Calculated properties

Compound, Functional, Remark, n-SBH [eV], p-SBH [eV]
P4/mbm V3B2(100) on P-4m2 HgCdTe2(001) [zincblende (100)], r²SCAN+rVV10 with HSE06 band edges, this method failed a lab check: a barrier's change between two metals on one substrate, -0.126, 0.558